DFT results

At the DFT (r2SCAN) level, the (010) face of orthorhombic silver indium sulfide (terminated by AgInS2 over AgInS2) shows a specific surface energy of 0.4 J/m^2.
At the DFT (r2SCAN) level, the (114) surface of Ni3Pt4Sn (space group I4/mmm) (ending in Ni3Pt4Sn over Ni3Pt4Sn) shows a specific surface energy of 1.5 J/m^2.
At the DFT (r2SCAN) level, the (10-10) surface of LaIr3Ge2 (space group P6/mmm) (ending in half a plane of Ir over Ge) shows a specific surface energy of 1.8 J/m^2.
According to DFT (r2SCAN), the (110) surface of Ta3P (space group P42/n) (ending in Ta over 2 Ta) has a specific surface energy of 2.2 J/m^2.
At the DFT (r2SCAN) level, the (112) face of NdRh2B2C (space group I4/mmm) (terminated by B over NdRh2C) shows a specific surface energy of 1.7 J/m^2.
At the DFT (r2SCAN) level, the (10-10) face of HfMnGe (space group P-62m) (terminated by Hf over Ge) shows a specific surface energy of 2.3 J/m^2.
At the DFT (r2SCAN) level, the (101) face of Sc2SbSe (space group Pnma) (terminated by Se over Sc) shows a specific surface energy of 0.8 J/m^2.
At the r2SCAN+rVV10 level, the (110) face of Cd2ZnTe2Se (space group Cmc21) (terminated by ZnSe over CdTe) shows a specific surface energy of 0.4 J/m^2.